Compound & Symmetry & Case & Functional & Remark & Result \\
\hline
YAl3N4 & Cm, #8 & Si incorporated on the N sublattice, ordered alloy, Wyckoff position 2a, coordinated by 4 Al at an average distance of 2.02 Å & r2SCAN with HSE06 band edges & a lower state may be missing; the host's gap may be too narrow; this method missed its lab check & transition level ε(-1/0) measured from the VBM 2.12 eV; transition level ε(-1/0) measured down from the CBM 1.59 eV \\
tetragonal BaTiO3 & P4mm & Sb on Ba's site & r2SCAN with HSE06 band edges & the perfect host is probably unstable at 0 K; the host's gap is unsure & transition level ε(+1/+3) measured from the VBM 0.67 eV; transition level ε(+1/+3) measured down from the CBM 2.64 eV \\
an extra Cu atom in amorphous SiOCN with 11% H & - & mean over cells' lowest sites & r²SCAN & not checked against measurements; the glass is a bond-switching model & transition level ε(0/+1) measured from the VBM 2.29 eV; transition level ε(-1/0) measured from the VBM 2.52 eV \\
wurtzite GaN & P63mc & interstitial Ag, in its lowest form at each charge & r²SCAN & one charge would lose its carrier to a band; not checked against measurements & transition level ε(+1/+2) measured from the VBM -0.14 eV; pressure coefficient of the energy separation from the VBM up to the (+2/+1) level -6 meV/GPa; d(E_C − E_T)/dp, +2/+1 level 42 meV/GPa \\
substitutional defect Re_W in an unsupported 2H-WSe2 sheet one monolayer thick & - & - & dielectric-dependent range-separated hybrid r2SCAN & such values missed their lab check & transition level ε(0/+1) measured from the VBM 1.46 eV; transition level ε(0/+1) measured down from the CBM 1.11 eV; ε(+1/0) − E_vac -4.30 eV; transition level ε(-1/0) measured from the VBM 2.24 eV; transition level ε(-1/0) measured down from the CBM 0.34 eV; ε(0/-1) − E_vac -3.53 eV \\
InGaZnO4 & P2/m, #10 & Cr incorporated on the Ga sublattice, cation-ordered structure, lowest-energy configuration for each charge state & DD-r2SCAN & not checked against measurements & transition level ε(+1/+2) measured from the VBM 0.58 eV; pressure coefficient of the energy separation from the VBM up to the (+2/+1) level -21 meV/GPa; d(E_C − E_T)/dp, +2/+1 level 44 meV/GPa \\
C & Fd-3m, #227 & substitutional Pt atom & G0W0@r2SCAN + r2SCAN relaxation energies & spin-orbit coupling matters here, and is left out; less sure for a partly filled d or f shell; an unsure finite-size correction; the host's gap may be too narrow; not converged with the cell's size; not checked against measurements & transition level ε(+1/+2) measured from the VBM 1.45 eV \\
trigonal LiNbO3 & - & W incorporated on the Nb sublattice & HSE & spin-orbit coupling matters here, and is left out; a less sure level; less sure for a partly filled d or f shell; a charge may not be stable; the host's gap is unsure & transition level ε(0/+1) measured from the VBM 4.33 eV; transition level ε(0/+1) measured down from the CBM 0.90 eV; transition level ε(-1/0) measured from the VBM 4.51 eV; transition level ε(-1/0) measured down from the CBM 0.72 eV \\
B-Ta2O5 & - & Ir incorporated on the Ta sublattice & HSE & spin-orbit coupling matters here, and is left out; less sure for a partly filled d or f shell; a charge may not be stable; the host's gap is unsure & transition level ε(+2/+3) measured from the VBM 0.51 eV; transition level ε(+2/+3) measured down from the CBM 4.25 eV; transition level ε(+1/+2) measured from the VBM 0.72 eV; transition level ε(+1/+2) measured down from the CBM 4.04 eV \\
wurtzite AlN & P63mc, #186 & C interstitial & DD-RSH-CAM & a lower state may be missing; this method missed its lab check & transition level ε(+2/+4) measured from the VBM 1.30 eV; transition level ε(+2/+4) measured down from the CBM 5.09 eV; transition level ε(+1/+2) measured from the VBM 2.71 eV; transition level ε(+1/+2) measured down from the CBM 3.69 eV; transition level ε(0/+1) measured from the VBM 3.51 eV; transition level ε(0/+1) measured down from the CBM 2.89 eV \\
c-Si & - & complex formed by a substitutional N atom and a substitutional B atom, lowest-energy configuration for each charge state & DD-r2SCAN & - & transition level ε(-1/0) measured from the VBM 0.86 eV; pressure coefficient of the energy separation from the VBM up to the (0/-1) level -11 meV/GPa; d(E_C − E_T)/dp, 0/-1 level -6 meV/GPa \\
N_O in amorphous In-Ga oxide (In:Ga = 3:1) & - & O site, d(O–Ga) = 1.84, 1.98 Å and d(O–In) = 2.24, 2.43 Å in the pristine structure & r²SCAN & a learned potential made the glass; not checked against measurements, and a related check on crystals missed; one site in one model & transition level ε(-1/+1) measured from the VBM 1.11 eV \\
zinc-blende GaP & - & complex formed by the H interstitial and the P vacancy, lowest-energy configuration for each charge state & DD-r2SCAN & not checked against measurements & transition level ε(0/+2) measured from the VBM 0.83 eV; pressure coefficient of the energy separation from the VBM up to the (+2/0) level -69 meV/GPa; d(E_C − E_T)/dp, +2/0 level 51 meV/GPa \\
Pd adatom on a freestanding 2H-MoSe2 monolayer & - & - & r2SCAN+rVV10 & the carrier is lower when delocalised; such values missed their lab check & transition level ε(-1/0) measured from the VBM 2.27 eV; transition level ε(-1/0) measured down from the CBM -0.70 eV; ε(0/-1) − E_vac -3.31 eV \\
cubic perovskite SrTiO3 & - & Li incorporated on the Sr sublattice & r2SCAN with HSE06 band edges & the host's gap is unsure; the carriers probably lie mostly on the host's atoms; this method missed its lab check & transition level ε(-1/+1) measured from the VBM 0.56 eV; transition level ε(-1/+1) measured down from the CBM 2.77 eV \\
wurtzite BeO & P63mc, #186 & Cu interstitial & HSE & a lower state may be missing; the carriers may be the host's own; less sure for a partly filled d or f shell; the host's gap may be too narrow; this method missed its lab check & transition level ε(+1/+2) measured from the VBM 2.11 eV; transition level ε(+1/+2) measured down from the CBM 7.45 eV; transition level ε(-1/+1) measured from the VBM 7.32 eV; transition level ε(-1/+1) measured down from the CBM 2.24 eV \\